Calculated properties

With transition-state theory on r2SCAN+rVV10, we obtain for the reaction MoCl5 → MoCl4* + Cl* at a full inhibitor layer of 1,2-ethanedithiol (bound by ethanedithiol → C2H5S2* + ½ H2; 3.4 per nm²), less one molecule per cell, on bare (110) face of tungsten (lateral cell area 1.48 nm², under 10 Pa of gas) (remark: not checked against measurements; an unconfirmed saddle; other bonds change too; the inhibitors move aside, over an unknown barrier; the product can fall back, so it assumes a further step that takes 1 s; with estimated vibrations) a base-10 logarithm of the per-site net rate in s⁻¹ at 250 °C, assuming no competing reactions of 2.8, a base-10 logarithm of the per-site net rate in s⁻¹ at 400 °C, assuming no competing reactions of 2.4 and a base-10 logarithm of the per-site net rate in s⁻¹ at 550 °C, assuming no competing reactions of 2.1.
Calculations on the reaction C2H5S2* → C2H4S + S* + H* at a full inhibitor layer of 1,2-ethanedithiol (bound by ethanedithiol + OH* → C2H5S2* + H2O; 3.3 per nm²) on a-HfO$_{2}$ with an OH site density of 6.7 sites/nm² (1.19 nm² surface unit cell) with transition-state theory on HSE06-D3(BJ)//r2SCAN+rVV10 (remark: r2SCAN+rVV10 missed its lab check on layers' densities and losses; one patch of a glass that a learned potential made; with estimated vibrations) yield a decadic logarithm of the rate constant for the forward step in s⁻¹ at 250 °C of -7.3.
With transition-state theory on r2SCAN+rVV10, we obtain for H2 adsorbed on a full inhibitor layer of (dimethylamino)dimethyl(octyl)silane (bound by SiMe2(nOct)(NMe2) + H* → SiC10H23* + C2H7N; 0.7 per nm²) on methylated amorphous SiO$_{2}$ with 2.8 Si-CH$_{3}$/nm² and 1.4 OH/nm² (model of SiOCH) (lateral cell area 1.45 nm², under 10 Pa of gas) (remark: this method missed its lab check on layers' densities and losses; one patch of a glass that a learned potential made; the slab may have a lower form) a base-10 logarithm of the equilibrium fractional coverage of the intact adsorbate at 250 °C, without reactions of -7.9.
Calculations on MoO2Cl2 adsorbed on a full inhibitor layer of p-toluidine (bound by toluidine → C7H8N* + ½ H2; 5.6 per nm²), less one molecule per cell, on bare (100) face of TiN (lateral cell area 1.78 nm², under 10 Pa of gas) with transition-state theory on optB88-vdW//r2SCAN+rVV10 (remark: not checked against measurements; it binds more strongly between the inhibitors; with estimated vibrations) yield a base-10 logarithm of the equilibrium fractional coverage of the intact adsorbate at 400 °C, without reactions of -8.5.
With optB88-vdW//r2SCAN+rVV10, we obtain for the reaction [C12H28NSi]* + HfCl4 → Cl* + [C12H28NSi]HfCl3* at a full inhibitor layer of (dimethylamino)dimethyl(octyl)silane (bound by SiMe2(nOct)(NMe2) → SiC12H28N* + ½ H2; 1.9 per nm²) on bare (0001) face of ruthenium (1.57 nm² surface unit cell) (remark: not checked against measurements) an adsorbed-product state energy with respect to the isolated reactants of 0.09 eV.
With transition-state theory on r2SCAN+rVV10, we obtain for dicarbonyl(cyclopentadienyl)(ethyl)ruthenium adsorbed on bare (0001) face of cobalt (0.84 nm² surface unit cell) an Arrhenius activation energy for molecular desorption (250 °C) of 2.27 eV, a log10 of the pre-exponential factor for molecular desorption in s⁻¹ at 250 °C of 19.5, a log10(k$_{des}$/s⁻¹) for molecular desorption at 150 °C of -7.5, a log10(k$_{des}$/s⁻¹) for molecular desorption at 250 °C of -2.3, a log10(k$_{des}$/s⁻¹) for molecular desorption at 350 °C of 1.1 and a log10(k$_{des}$/s⁻¹) for molecular desorption at 450 °C of 3.6.
With transition-state theory on r2SCAN+rVV10, we obtain for the reaction Ru(tmm)(CO)3 → C7H5O3Ru* + H* (by C-H scission, and then H2O leaves to the gas; Ru(tmm)(CO)3 = tricarbonyl(trimethylenemethane)ruthenium) at a full inhibitor layer of butanethiol (bound by BuSH + OH* → C4H9S* + H2O; 5.7 per nm²), less one molecule per cell, on wz-CoO(0001) with 5.7 bridging OH nm⁻², as a model of the native oxide on cobalt (lateral cell area 1.40 nm², under 10 Pa of gas) (remark: not checked against measurements; from a constrained structure, not a true saddle; the highest top is that of the by-product's leaving; the true top may be higher; with estimated vibrations) a log₁₀ of the Arrhenius prefactor for the surface reaction starting from the adsorbed state, in s⁻¹, at 250 °C of 12.9 and a lg(k/s⁻¹) for the reaction starting from the adsorbed state, 250 °C of -19.7.
With r2SCAN+rVV10, we obtain for HfCl4 adsorbed on a full inhibitor layer of phenylphosphonic acid (bound by PhPO3H2 → PC6H6O3* + ½ H2; 4.7 per nm²), less one molecule per cell, on bare (111) face of copper (1.48 nm² surface unit cell) (remark: it binds more strongly between the inhibitors) a shortest distance from the molecule's Hf to an inhibitor's C of 3.13 Å, a Δz of the precursor's Hf from the undisturbed layer's top heavy atom, positive above it of 1.1 Å and a net QTAIM (Bader) charge of the adsorbed species of -0.03 e.
Calculations on the reaction C4H9S* → C4H8 + SH* at a full inhibitor layer of butanethiol (bound by BuSH → C4H9S* + ½ H2; 7.0 per nm²) on bare (111) face of rhodium (0.99 nm² surface unit cell) with r2SCAN+rVV10 (remark: r2SCAN+rVV10's magnetism here may be an artefact) yield a length of the new H-S bond in the product of 1.36 Å.
With r2SCAN+rVV10, we obtain for the reaction [C6H6N]* + GaCl3 → Cl* + [C6H6N]GaCl2 at a full inhibitor layer of aniline (bound by aniline + OH* → C6H6N* + H2O; 4.5 per nm²) on a-Al$_{2}$O$_{3}$ with an OH site density of 7.2 sites/nm² (1.11 nm² surface unit cell) (remark: not checked against measurements; one patch of a glass that a learned potential made; the slab has a lower form) a reaction energy to the fully separated products, referenced to the separated reactants of 0.26 eV.
With transition-state theory on optB88-vdW//r2SCAN+rVV10, we obtain for the reaction O-H* + HfCl4 → O-HfCl3* + HCl at a full inhibitor layer of ethanol (bound by EtOH + OH* → C2H5O* + H2O; 3.4 per nm²), less one molecule per cell, on a-MoO$_{3}$ with 4.1 OH/nm² (Mo native oxide model) (lateral cell area 1.46 nm², under 10 Pa of gas) (remark: not checked against measurements; from a constrained structure, not a true saddle; one patch of a glass that a learned potential made; the products lie above the transition state; with estimated vibrations) a lg(k/s⁻¹) for the reaction starting from the adsorbed state, 250 °C of 5.0.
Calculations on MoCl5 adsorbed on a full inhibitor layer of phenol (bound by phenol → C6H5O* + H*; 1.7 per nm²) on amorphous Si$_{3}$N$_{4}$ surface with 4.3 NH$_{2}$ nm⁻² and 4.3 NH nm⁻² (1.16 nm² surface unit cell) with transition-state theory on HSE06-D3(BJ)//r2SCAN+rVV10 (remark: not checked against measurements; one patch of a glass that a learned potential made; the slab has a lower form; with estimated vibrations) yield an Arrhenius activation energy for molecular desorption (400 °C) of 1.71 eV, a log10(k$_{des}$/s⁻¹) for molecular desorption at 250 °C of 2.7, a log10(k$_{des}$/s⁻¹) for molecular desorption at 400 °C of 6.4 and a log10(k$_{des}$/s⁻¹) for molecular desorption at 550 °C of 8.7.